[r2SCAN meta-GGA] Y2Ni4Ge3Sb (P-4m2): yttrium electric field gradient (Vzz) = 2.85 ×10²¹ V/m², EFG asymmetry (Y) = 0.22, antimony electric field gradient (Vzz) = -16.7 ×10²¹ V/m², EFG asymmetry (Sb) = 0.00, magnitude of e²qQ/h at the Sb site = 220 MHz, frequency of the uppermost Sb NQR line = 65.9 MHz
[r2SCAN+rVV10] antiperovskite Nd3PbN (Pm-3m, No. 221): λ at the reflectance dip = 480 nm, reflectance at the dip = 40 %
[r2SCAN shifted to the HSE06 gap] NiSi3P4 (I-42m): ordinary refractive index at 589 nm = 4.51, RI at 589 nm (along c) = 4.86
[r2SCAN+rVV10] (NH4)2HAsO4 (P21/c): ⟨V_Bader⟩(N) = 16.9 Å³, ⟨V_Bader⟩(H) = 2.4 Å³, ⟨V_Bader⟩(As) = 8.2 Å³, ⟨V_Bader⟩(O) = 18.1 Å³
[r2SCAN meta-GGA] Ca2ZnAl2 (C2/m, No. 12): cell volume per atom = 24.1 Å3/atom
[r2SCAN meta-GGA] BaMg(CO3)2 (R-3m): mean Bader charge on barium atoms = 1.69 e, mean Bader charge on magnesium atoms = 1.79 e, mean Bader charge on carbon atoms = 2.38 e, mean Bader charge on oxygen atoms = -1.37 e
[r2SCAN meta-GGA] Y2MgIn2 (P4/mbm, No. 127): mean Bader charge on yttrium atoms = 1.50 e, mean Bader charge on magnesium atoms = 1.12 e, mean Bader charge on indium atoms = -2.07 e
[r2SCAN meta-GGA] Fe (Cmcm): ρλ product along the least favorable axis = 6.91 ×10⁻¹⁶ Ω m², degree of spin polarization of the current = 45 %